First-principles data

Ru(Me-amd)2(CO) adsorbed on Al/Ru-terminated RuAl(110), Me-amd: N,N'-dimethylacetamidinate
functional: rev-vdW-DF2
remark: this method missed its lab check
formation energy (against Ru(s), CH4(g), NH3(g), H2O(g) and H2(g)): 7.66 eV

hexagonal cobalt metal (No. 194), randomly placed interstitial B atoms, 6.2 defects per 100 lattice sites, initialized ferromagnetically, no phonons, orientationally averaged, Mott two-current model without spin mixing
functional: PBEsol + Kubo-Greenwood
remark: not checked against measurements; spin mixing could raise it; functionals differ widely on it; many defects may have changed form on relaxing; not fully relaxed
residual resistivity: 25.2 μΩ cm
residual resistivity per defect concentration: 4.0 μΩ cm per % of sites

a free-standing (-111) film of 6 cation layers cut from monoclinic (P21/c) Hf0.5Zr0.5O2, Hf and Zr in alternate planes, 2×1 cell, bare, doped with 2 Y for Hf and 1 O vacancy per 88 Å² cell, dopants in the second cation layer
functional: one-shot HSE06 on r²SCAN+rVV10 orbitals and geometries
remark: the same calculation in r2SCAN+rVV10 missed its lab check; includes a move of the O vacancy to the surface
segregation energy from the film's middle (negative if favorable): -0.268 eV per Y

c-boron nitride, silicon–carbon defect pair (SiB–CB), charge 0, Cs symmetry, atom: the defect's C, with 3 N and 1 Si as neighbours
functional: PBEsol at r²SCAN's lattice
single-atom (Einstein) wavenumber (stiffest axis, with all other atoms held): 983 cm-1

CH₃CH₂OH(a) → CH₃CH₂O(a) + H(a) on the Pt(111) facet
functional: RPBE//rev-vdW-DF2
remark: the reactant is unbound in this method, so this means little
activation barrier from the adsorbed reactant: 0.89 eV

TaCl₅ on an unpassivated rutile TiO₂(110) surface, undissociated, 0.87 molecules/nm²
functional: ωB97M-V//r²SCAN+rVV10
remark: not checked against measurements; depends on the slab's thickness; at best metastable, as a reacted form is lower in r2SCAN+rVV10
adsorption energy (negative if bound): -0.94 eV

Si₃H₈(ads) → SiH₃SiHSiH₃(ads) + H(ads) on Si-terminated tetragonal WSi₂(112), N(CH₃)₂-precovered at 4.0 nm⁻², supercell area of 1.24 nm²
functional: rev-vdW-DF2
remark: not checked against measurements
reaction energy (each species adsorbed separately): -0.30 eV

layered hexagonal (held flat) Zn0.67Mg0.33O with Sc on 8.33% of the cation sites and compensating vacancies on 4.17% of the cation sites, stress-free, one quasi-random Zn26Mg16Sc4O48 cell
functional: PBEsol
remark: not checked against measurements
lattice constant a: 3.459 Å
lattice constant c: 4.371 Å

cubic zinc(II) selenide
functional: HSE06
distance from Se to Zn (the 4 nearest Zn): 2.47 Å
stretching force constant between Se and Zn (the 4 nearest Zn): 3.8 eV/Å²

orthorhombic iridium monosilicide (No. 62), interstitial fluorine diffusion, F on the Si site with that atom kicked out in the ground state, along the fastest diffusion direction, [010]
functional: r²SCAN+rVV10 + harmonic transition-state theory on rescaled r²SCAN geometries and vibrations
remark: not checked against measurements; the barrier along one axis is at rougher settings; one hop wasn't confirmed by a DFT saddle, so a barrier may be higher; most of the impurity would be trapped at vacancies, so a measured diffusivity would be lower
log10 of the diffusivity in m²/s (100 °C): -13.6
log10 of the diffusivity in m²/s (400 °C): -10.9
log10 of the diffusivity in m²/s (800 °C): -9.5
activation energy of diffusion (Arrhenius slope at 400 °C): 0.45 eV
log10 of the diffusion prefactor D0 in m²/s (400 °C): -7.5

fluorite calcium difluoride, vacancy–oxygen defect pair (VF–OF), C2v-symmetric defect, net charge +1
functional: PBEsol at r²SCAN's lattice
mean distance from O to 2 Ca neighbours (for the defect's O): 2.294 Å

zinc-blende InP (F-43m), S on P's site next to interstitial H, charge 0, atom: S with 4 In at 2.58 to 3.20 Å, part of the defect
functional: r2SCAN
Bader charge of S (ground state): -0.87 e